Relaxed structures from a DFT study of the etch step ClF3(g) → ClF (near the surface, with no covalent bond to it) + F (on 1 Hf) + F (on 1 O) (ClF3 breaking its Cl-F bond) on bare amorphous HfO2

They can include metastable forms and reference structures, such as a clean host or a free molecule. Learned potentials proposed many of the starting structures, and made any amorphous part.

A slab (ClF3H6Hf28O59), relaxed in r2SCAN+rVV10 with the first 49 atoms held:
97
Lattice="11.0452 0 0 -0.3012 10.8186 0 0 0 27.5" pbc="T T F"
H 3.936 6.808 6
O 4.147 7.473 6.655
H 0.503 1.544 7.021
H 2.618 3.776 7.005
O 1.034 0.885 7.479
O 1.971 3.436 7.627
H 6.892 8.544 7.691
O 1.544 9.102 7.869
O 9.528 8.735 8.066
Hf 3.057 7.979 8.209
H 4.377 10.627 8.22
O 2.018 6.307 8.3
O 4.565 9.685 8.312
O 6.901 8.257 8.61
Hf -0.088 9.996 8.559
O 10.165 4.413 8.75
Hf 2.333 1.742 8.914
O 4.261 1.958 8.916
Hf 1.026 4.792 8.981
H 6.879 6.044 8.958
O 9.872 0.572 9.287
O 6.962 5.309 9.578
O 7.571 2.533 9.751
Hf 8.725 8.243 9.782
O 1.72 0.124 9.932
Hf 5.617 9.168 10.042
O 1.548 3.061 10.13
Hf 8.717 4.309 10.109
O 3.958 7.954 10.117
Hf 5.618 2.347 10.356
O 9.403 6.454 10.389
O 10.53 9.066 10.431
O 5.564 0.263 10.567
Hf 8.797 1.012 10.78
O 7.66 9.826 10.836
O 0.983 5.385 10.872
O 5.046 4.194 10.951
O 6.887 7.56 10.973
O 9.74 2.813 11.215
Hf 6.206 5.764 11.69
O 1.466 8.172 11.661
Hf 0.733 10.249 11.7
Hf -0.152 6.857 11.828
Hf 0.517 3.438 11.92
O 7.726 4.499 11.956
O 4.279 2.079 12.061
O 6.846 1.814 12.203
Hf 3.387 7.977 12.179
O 5.192 9.052 12.168
O 9.943 0.174 12.286
O 4.162 6.134 12.327
O 1 1.465 12.354
O 2.837 10.202 12.526
Hf 5.09 0.278 12.63
Hf 3.969 3.972 12.696
O 10.336 5.046 12.663
Hf 7.372 8.722 12.748
O 9.412 8.09 12.844
O 2.031 4.139 13.169
O 6.716 6.912 13.416
Hf 7.451 3.167 13.586
O 5.736 4.388 13.646
O 6.64 10.438 13.581
O 0.483 9.904 13.763
O 0.487 6.846 13.911
Hf 10.74 1.027 14.013
O -0.006 3.078 14.11
O 3.059 8.183 14.236
O 8.714 1.666 14.365
O 4.442 0.414 14.536
O 3.835 3.019 14.506
O 8.3 4.81 14.529
Hf 10.322 5.018 14.714
Hf 10.238 8.552 14.792
O 7.931 8.674 14.932
Hf 2.321 10.145 14.872
O 1.56 1.226 15.105
Hf 1.943 3.228 15.05
Hf 7.556 6.55 15.204
Hf 1.963 6.837 15.279
Hf 7.636 10.767 15.258
O 9.675 10.448 15.428
O 6.547 2.771 15.522
O 3.53 5.586 15.471
O 9.569 6.767 15.643
Hf 4.983 4.309 15.797
O 1.046 4.958 15.763
O 1.026 8.521 15.907
F 9.787 3.742 16.305
Hf 4.783 1.064 16.389
O 6.302 5.722 16.396
O 6.564 0.168 16.603
O 3.092 10.564 16.683
O 4.082 2.91 16.944
Cl 7.867 2.98 17.036
F 6.549 2.552 17.987
F 8.745 3.037 18.494

A slab (ClF3H6Hf28O59), relaxed in r2SCAN+rVV10 with the first 49 atoms held:
97
Lattice="11.0452 0 0 -0.3012 10.8186 0 0 0 27.5" pbc="T T F"
H 3.936 6.808 6
O 4.147 7.473 6.655
H 0.503 1.544 7.021
H 2.618 3.776 7.005
O 1.034 0.885 7.479
O 1.971 3.436 7.627
H 6.892 8.544 7.691
O 1.544 9.102 7.869
O 9.528 8.735 8.066
Hf 3.057 7.979 8.209
H 4.377 10.627 8.22
O 2.018 6.307 8.3
O 4.565 9.685 8.312
O 6.901 8.257 8.61
Hf -0.088 9.996 8.559
O 10.165 4.413 8.75
Hf 2.333 1.742 8.914
O 4.261 1.958 8.916
Hf 1.026 4.792 8.981
H 6.879 6.044 8.958
O 9.872 0.572 9.287
O 6.962 5.309 9.578
O 7.571 2.533 9.751
Hf 8.725 8.243 9.782
O 1.72 0.124 9.932
Hf 5.617 9.168 10.042
O 1.548 3.061 10.13
Hf 8.717 4.309 10.109
O 3.958 7.954 10.117
Hf 5.618 2.347 10.356
O 9.403 6.454 10.389
O 10.53 9.066 10.431
O 5.564 0.263 10.567
Hf 8.797 1.012 10.78
O 7.66 9.826 10.836
O 0.983 5.385 10.872
O 5.046 4.194 10.951
O 6.887 7.56 10.973
O 9.74 2.813 11.215
Hf 6.206 5.764 11.69
O 1.466 8.172 11.661
Hf 0.733 10.249 11.7
Hf -0.152 6.857 11.828
Hf 0.517 3.438 11.92
O 7.726 4.499 11.956
O 4.279 2.079 12.061
O 6.846 1.814 12.203
Hf 3.387 7.977 12.179
O 5.192 9.052 12.168
O 9.952 0.176 12.286
O 4.141 6.123 12.332
O 1.001 1.493 12.363
O 2.811 10.189 12.506
Hf 5.106 0.277 12.63
O 10.3 5.047 12.591
Hf 3.984 3.958 12.73
Hf 7.415 8.719 12.754
O 9.425 8.064 12.88
O 2.01 4.162 13.187
O 6.751 6.908 13.424
Hf 7.405 3.092 13.649
O 5.727 4.435 13.639
O 6.657 10.435 13.576
O 0.443 9.904 13.807
O 0.496 6.813 13.918
Hf 10.754 1.056 13.995
O -0.068 3.115 14.16
O 3.091 8.118 14.246
O 8.749 1.655 14.382
O 4.444 0.289 14.509
O 3.775 2.948 14.558
Hf 10.329 5.092 14.572
O 8.348 4.677 14.69
Hf 10.255 8.539 14.948
Hf 2.328 10.153 14.892
O 7.965 8.706 14.952
O 1.538 1.265 15.101
Hf 1.906 3.297 15.056
O 6.28 2.455 15.198
Hf 7.545 6.514 15.203
Hf 2.005 6.781 15.271
Hf 7.596 10.798 15.267
O 3.389 5.305 15.539
O 9.692 10.555 15.507
O 9.548 6.709 15.583
Hf 5.063 4.166 15.798
O 0.878 4.949 15.816
O 1.104 8.465 15.916
Hf 4.886 1.063 16.33
O 6.257 5.7 16.356
O 6.603 0.12 16.686
O 3.068 10.631 16.661
O 4.468 2.852 17.136
F 9.822 8.688 17.152
Cl 10.236 10.552 17.534
F 10.794 1.423 17.64
F 10.627 10.276 19.126

A slab (ClF3H6Hf28O59), relaxed in r2SCAN+rVV10 with the first 49 atoms held:
97
Lattice="11.0452 0 0 -0.3012 10.8186 0 0 0 27.5" pbc="T T F"
H 3.936 6.808 6
O 4.147 7.473 6.655
H 0.503 1.544 7.021
H 2.618 3.776 7.005
O 1.034 0.885 7.479
O 1.971 3.436 7.627
H 6.892 8.544 7.691
O 1.544 9.102 7.869
O 9.528 8.735 8.066
Hf 3.057 7.979 8.209
H 4.377 10.627 8.22
O 2.018 6.307 8.3
O 4.565 9.685 8.312
O 6.901 8.257 8.61
Hf -0.088 9.996 8.559
O 10.165 4.413 8.75
Hf 2.333 1.742 8.914
O 4.261 1.958 8.916
Hf 1.026 4.792 8.981
H 6.879 6.044 8.958
O 9.872 0.572 9.287
O 6.962 5.309 9.578
O 7.571 2.533 9.751
Hf 8.725 8.243 9.782
O 1.72 0.124 9.932
Hf 5.617 9.168 10.042
O 1.548 3.061 10.13
Hf 8.717 4.309 10.109
O 3.958 7.954 10.117
Hf 5.618 2.347 10.356
O 9.403 6.454 10.389
O 10.53 9.066 10.431
O 5.564 0.263 10.567
Hf 8.797 1.012 10.78
O 7.66 9.826 10.836
O 0.983 5.385 10.872
O 5.046 4.194 10.951
O 6.887 7.56 10.973
O 9.74 2.813 11.215
Hf 6.206 5.764 11.69
O 1.466 8.172 11.661
Hf 0.733 10.249 11.7
Hf -0.152 6.857 11.828
Hf 0.517 3.438 11.92
O 7.726 4.499 11.956
O 4.279 2.079 12.061
O 6.846 1.814 12.203
Hf 3.387 7.977 12.179
O 5.192 9.052 12.168
O 9.966 0.174 12.274
O 4.132 6.123 12.329
O 1.005 1.496 12.37
O 2.823 10.191 12.506
Hf 5.113 0.278 12.63
O 10.289 5.038 12.574
Hf 3.98 3.96 12.725
Hf 7.407 8.722 12.757
O 9.419 8.056 12.919
O 2.004 4.168 13.19
O 6.717 6.912 13.411
Hf 7.401 3.094 13.647
O 5.723 4.445 13.634
O 6.674 10.434 13.58
O 0.472 9.899 13.806
O 0.484 6.78 13.908
Hf 10.745 1.044 14.01
O -0.073 3.123 14.171
O 3.08 8.125 14.249
O 8.739 1.676 14.384
O 4.452 0.311 14.51
O 3.777 2.956 14.55
Hf 10.333 5.067 14.551
O 8.348 4.712 14.673
Hf 2.347 10.172 14.896
Hf 10.256 8.632 14.961
O 7.916 8.656 14.977
O 1.544 1.28 15.109
Hf 1.914 3.311 15.061
O 6.274 2.483 15.205
Hf 7.505 6.526 15.179
Hf 1.987 6.779 15.257
Hf 7.628 10.788 15.281
O 9.663 10.523 15.404
O 3.359 5.284 15.542
O 9.558 6.698 15.674
Hf 5.05 4.164 15.796
O 0.858 4.957 15.826
O 1.072 8.434 15.93
Hf 4.908 1.064 16.34
O 6.22 5.737 16.336
O 6.625 0.143 16.7
O 3.098 10.615 16.661
O 4.46 2.853 17.137
F 9.742 8.738 17.154
Cl 9.721 6.9 17.756
F 9.645 5.223 18.067
F 9.864 7.306 19.365

A slab (ClF3H6Hf28O59), relaxed in r2SCAN+rVV10 with the first 49 atoms held:
97
Lattice="11.0452 0 0 -0.3012 10.8186 0 0 0 27.5" pbc="T T F"
H 3.936 6.808 6
O 4.147 7.473 6.655
H 0.503 1.544 7.021
H 2.618 3.776 7.005
O 1.034 0.885 7.479
O 1.971 3.436 7.627
H 6.892 8.544 7.691
O 1.544 9.102 7.869
O 9.528 8.735 8.066
Hf 3.057 7.979 8.209
H 4.377 10.627 8.22
O 2.018 6.307 8.3
O 4.565 9.685 8.312
O 6.901 8.257 8.61
Hf -0.088 9.996 8.559
O 10.165 4.413 8.75
Hf 2.333 1.742 8.914
O 4.261 1.958 8.916
Hf 1.026 4.792 8.981
H 6.879 6.044 8.958
O 9.872 0.572 9.287
O 6.962 5.309 9.578
O 7.571 2.533 9.751
Hf 8.725 8.243 9.782
O 1.72 0.124 9.932
Hf 5.617 9.168 10.042
O 1.548 3.061 10.13
Hf 8.717 4.309 10.109
O 3.958 7.954 10.117
Hf 5.618 2.347 10.356
O 9.403 6.454 10.389
O 10.53 9.066 10.431
O 5.564 0.263 10.567
Hf 8.797 1.012 10.78
O 7.66 9.826 10.836
O 0.983 5.385 10.872
O 5.046 4.194 10.951
O 6.887 7.56 10.973
O 9.74 2.813 11.215
Hf 6.206 5.764 11.69
O 1.466 8.172 11.661
Hf 0.733 10.249 11.7
Hf -0.152 6.857 11.828
Hf 0.517 3.438 11.92
O 7.726 4.499 11.956
O 4.279 2.079 12.061
O 6.846 1.814 12.203
Hf 3.387 7.977 12.179
O 5.192 9.052 12.168
O 9.98 0.216 12.281
O 4.175 6.134 12.302
O 1.039 1.521 12.442
Hf 5.201 0.314 12.64
O 10.281 5.044 12.584
O 2.805 10.123 12.556
Hf 3.973 3.956 12.718
O 9.425 8.142 12.794
Hf 7.384 8.712 12.765
O 2.006 4.218 13.124
O 6.773 6.887 13.457
O 6.705 10.476 13.55
Hf 7.42 3.154 13.626
O 5.715 4.417 13.616
O 0.515 10.032 13.778
O 0.397 6.872 13.917
Hf 10.72 1.088 14.028
O -0.05 3.176 14.202
O 3.098 7.994 14.276
O 8.744 1.706 14.374
O 4.48 0.131 14.488
O 3.72 2.833 14.519
Hf 10.294 5.195 14.573
O 8.328 4.748 14.705
Hf 2.379 9.889 14.7
Hf 10.231 8.574 14.766
O 7.945 8.73 14.88
Hf 1.923 3.517 15.031
O 6.202 2.427 15.107
Hf 7.957 0.002 15.261
O 3.322 5.171 15.333
Hf 7.489 6.596 15.318
O 1.361 1.547 15.442
O 9.683 10.496 15.409
Hf 2.013 6.79 15.584
O 9.508 6.829 15.648
Hf 5.026 4.131 15.739
O 0.993 8.589 15.789
O 0.824 5.071 15.861
O 2.356 0.666 16.057
Hf 4.907 1.129 16.186
O 6.23 5.543 16.329
F 3.705 9.862 16.642
O 6.668 0.371 16.663
Cl 5.398 8.522 16.978
O 4.463 2.82 17.1
F 6.981 7.806 17.233
F 2.646 7.021 17.358

A slab (ClF3H6Hf28O59), relaxed in r2SCAN+rVV10 with the first 49 atoms held:
97
Lattice="11.0452 0 0 -0.3012 10.8186 0 0 0 30" pbc="T T F"
H 3.936 6.808 6
O 4.147 7.473 6.655
H 0.503 1.544 7.021
H 2.618 3.776 7.005
O 1.034 0.885 7.479
O 1.971 3.436 7.627
H 6.892 8.544 7.691
O 1.544 9.102 7.87
O 9.528 8.735 8.066
Hf 3.057 7.979 8.209
H 4.377 10.627 8.22
O 2.018 6.307 8.3
O 4.565 9.685 8.312
O 6.901 8.257 8.61
Hf -0.088 9.996 8.559
O 10.165 4.413 8.75
Hf 2.333 1.742 8.914
O 4.261 1.958 8.916
Hf 1.026 4.792 8.981
H 6.879 6.044 8.958
O 9.872 0.572 9.287
O 6.962 5.309 9.578
O 7.571 2.533 9.751
Hf 8.725 8.243 9.782
O 1.72 0.124 9.932
Hf 5.617 9.168 10.042
O 1.548 3.061 10.13
Hf 8.717 4.309 10.109
O 3.958 7.954 10.117
Hf 5.618 2.347 10.356
O 9.403 6.454 10.389
O 10.53 9.066 10.431
O 5.564 0.263 10.567
Hf 8.797 1.012 10.78
O 7.66 9.826 10.836
O 0.983 5.385 10.872
O 5.046 4.194 10.951
O 6.887 7.56 10.973
O 9.74 2.813 11.216
Hf 6.206 5.764 11.69
O 1.466 8.172 11.661
Hf 0.733 10.249 11.7
Hf -0.152 6.857 11.828
Hf 0.517 3.438 11.92
O 7.726 4.499 11.956
O 4.279 2.079 12.061
O 6.846 1.814 12.203
Hf 3.387 7.977 12.179
O 5.192 9.052 12.168
O 9.943 0.174 12.286
O 4.162 6.134 12.328
O 1.001 1.465 12.354
O 2.838 10.203 12.526
Hf 5.09 0.277 12.63
Hf 3.969 3.972 12.696
O 10.336 5.046 12.663
Hf 7.372 8.721 12.748
O 9.412 8.089 12.843
O 2.031 4.139 13.168
O 6.716 6.912 13.416
Hf 7.451 3.166 13.587
O 5.736 4.387 13.647
O 6.64 10.438 13.581
O 0.483 9.904 13.763
O 0.487 6.846 13.911
Hf 10.74 1.027 14.012
O -0.006 3.077 14.109
O 3.059 8.184 14.236
O 8.714 1.665 14.364
O 4.442 0.415 14.537
O 3.833 3.021 14.507
O 8.3 4.809 14.529
Hf 10.322 5.017 14.714
Hf 10.238 8.552 14.792
O 7.931 8.674 14.932
Hf 2.321 10.146 14.873
Hf 1.942 3.227 15.049
O 1.56 1.225 15.105
Hf 7.556 6.55 15.204
Hf 1.963 6.837 15.279
Hf 7.636 10.766 15.257
O 9.675 10.448 15.428
O 6.548 2.77 15.522
O 3.532 5.589 15.473
O 9.569 6.766 15.643
Hf 4.983 4.31 15.798
O 1.047 4.957 15.763
O 1.026 8.521 15.908
F 9.789 3.74 16.304
Hf 4.785 1.064 16.39
O 6.304 5.721 16.396
O 6.564 0.165 16.602
O 3.093 10.563 16.683
O 4.086 2.91 16.945
Cl 7.868 2.975 17.035
F 6.552 2.544 17.986
F 8.747 3.027 18.493

A slab (ClF3H6Hf28O59), relaxed in r2SCAN+rVV10 with the first 49 atoms held:
97
Lattice="11.0452 0 0 -0.3012 10.8186 0 0 0 30" pbc="T T F"
H 3.936 6.808 6
O 4.147 7.473 6.655
H 0.503 1.544 7.021
H 2.618 3.776 7.005
O 1.034 0.885 7.479
O 1.971 3.436 7.627
H 6.892 8.544 7.691
O 1.544 9.102 7.87
O 9.528 8.735 8.066
Hf 3.057 7.979 8.209
H 4.377 10.627 8.22
O 2.018 6.307 8.3
O 4.565 9.685 8.312
O 6.901 8.257 8.61
Hf -0.088 9.996 8.559
O 10.165 4.413 8.75
Hf 2.333 1.742 8.914
O 4.261 1.958 8.916
Hf 1.026 4.792 8.981
H 6.879 6.044 8.958
O 9.872 0.572 9.287
O 6.962 5.309 9.578
O 7.571 2.533 9.751
Hf 8.725 8.243 9.782
O 1.72 0.124 9.932
Hf 5.617 9.168 10.042
O 1.548 3.061 10.13
Hf 8.717 4.309 10.109
O 3.958 7.954 10.117
Hf 5.618 2.347 10.356
O 9.403 6.454 10.389
O 10.53 9.066 10.431
O 5.564 0.263 10.567
Hf 8.797 1.012 10.78
O 7.66 9.826 10.836
O 0.983 5.385 10.872
O 5.046 4.194 10.951
O 6.887 7.56 10.973
O 9.74 2.813 11.216
Hf 6.206 5.764 11.69
O 1.466 8.172 11.661
Hf 0.733 10.249 11.7
Hf -0.152 6.857 11.828
Hf 0.517 3.438 11.92
O 7.726 4.499 11.956
O 4.279 2.079 12.061
O 6.846 1.814 12.203
Hf 3.387 7.977 12.179
O 5.192 9.052 12.168
O 9.945 0.16 12.285
O 4.126 6.119 12.338
O 1 1.476 12.389
O 2.839 10.197 12.485
Hf 5.1 0.276 12.63
Hf 3.995 3.968 12.721
O 10.353 5.052 12.657
Hf 7.376 8.731 12.751
O 9.423 8.071 12.864
O 2.031 4.114 13.153
O 6.705 6.926 13.422
Hf 7.414 3.101 13.648
O 6.645 10.432 13.602
O 5.729 4.453 13.654
O 0.494 9.889 13.766
O 0.526 6.825 13.939
Hf 10.72 0.998 14.015
O -0.076 3.08 14.139
O 3.097 8.192 14.241
O 8.741 1.641 14.399
O 4.417 0.409 14.502
O 8.343 4.801 14.488
O 3.756 3.092 14.63
Hf 10.367 5.073 14.695
Hf 10.294 8.55 14.799
O 7.935 8.658 14.936
Hf 2.357 10.169 14.912
Hf 1.84 3.181 14.992
O 1.51 1.191 15.14
O 6.291 2.504 15.218
Hf 7.609 6.53 15.154
Hf 2.082 6.83 15.31
Hf 7.652 10.763 15.281
O 9.687 10.421 15.442
O 9.564 6.774 15.632
O 1.127 4.935 15.73
O 3.721 5.704 15.721
Hf 5.059 4.209 15.841
O 1.07 8.47 15.932
Hf 4.946 1.082 16.341
F 9.758 4.09 16.497
O 6.63 5.464 16.53
O 6.652 0.138 16.702
O 3.154 10.609 16.665
O 4.505 2.873 17.159
Cl 8.004 4.306 17.681
F 8.904 3.386 18.748
F 6.796 4.365 18.8

A slab (ClF3H6Hf28O59), relaxed in r2SCAN+rVV10 with the first 49 atoms held:
97
Lattice="11.0452 0 0 -0.3012 10.8186 0 0 0 30" pbc="T T F"
H 3.936 6.808 6
O 4.147 7.473 6.655
H 0.503 1.544 7.021
H 2.618 3.776 7.005
O 1.034 0.885 7.479
O 1.971 3.436 7.627
H 6.892 8.544 7.691
O 1.544 9.102 7.87
O 9.528 8.735 8.066
Hf 3.057 7.979 8.209
H 4.377 10.627 8.22
O 2.018 6.307 8.3
O 4.565 9.685 8.312
O 6.901 8.257 8.61
Hf -0.088 9.996 8.559
O 10.165 4.413 8.75
Hf 2.333 1.742 8.914
O 4.261 1.958 8.916
Hf 1.026 4.792 8.981
H 6.879 6.044 8.958
O 9.872 0.572 9.287
O 6.962 5.309 9.578
O 7.571 2.533 9.751
Hf 8.725 8.243 9.782
O 1.72 0.124 9.932
Hf 5.617 9.168 10.042
O 1.548 3.061 10.13
Hf 8.717 4.309 10.109
O 3.958 7.954 10.117
Hf 5.618 2.347 10.356
O 9.403 6.454 10.389
O 10.53 9.066 10.431
O 5.564 0.263 10.567
Hf 8.797 1.012 10.78
O 7.66 9.826 10.836
O 0.983 5.385 10.872
O 5.046 4.194 10.951
O 6.887 7.56 10.973
O 9.74 2.813 11.216
Hf 6.206 5.764 11.69
O 1.466 8.172 11.661
Hf 0.733 10.249 11.7
Hf -0.152 6.857 11.828
Hf 0.517 3.438 11.92
O 7.726 4.499 11.956
O 4.279 2.079 12.061
O 6.846 1.814 12.203
Hf 3.387 7.977 12.179
O 5.192 9.052 12.168
O 9.94 0.193 12.287
O 4.167 6.135 12.317
O 0.992 1.491 12.373
O 2.808 10.191 12.548
Hf 5.157 0.299 12.646
O 10.322 5.055 12.619
Hf 4.007 3.961 12.756
O 9.416 8.09 12.839
Hf 7.392 8.717 12.75
O 2.035 4.089 13.145
O 6.773 6.89 13.416
Hf 7.469 3.126 13.625
O 5.771 4.426 13.634
O 6.689 10.448 13.577
O 0.458 9.926 13.717
Hf 10.749 1.049 14.027
O 0.471 6.859 13.96
O -0.059 3.131 14.189
O 3.067 8.123 14.252
O 8.748 1.663 14.407
O 4.469 0.199 14.54
O 3.824 2.836 14.566
Hf 10.397 5.161 14.611
O 8.4 4.718 14.689
Hf 2.29 10.082 14.718
Hf 10.266 8.553 14.806
O 7.929 8.666 14.947
Hf 1.937 3.277 15.016
O 1.55 1.242 15.107
O 6.308 2.523 15.204
O 3.432 5.242 15.181
Hf 7.576 6.537 15.209
Hf 7.668 10.769 15.275
O 9.695 10.451 15.431
Hf 2.111 6.781 15.486
O 9.576 6.786 15.674
Hf 5.08 4.241 15.751
O 0.961 4.945 15.828
O 1.034 8.667 15.832
Hf 4.986 1.22 16.209
O 6.249 5.755 16.343
O 6.632 0.227 16.658
O 3.091 10.586 16.663
O 4.476 2.925 17.102
F 2.75 7.076 17.256
Cl 1.889 10.211 17.922
F 2.872 0.581 18.835
F 0.766 9.985 19.246
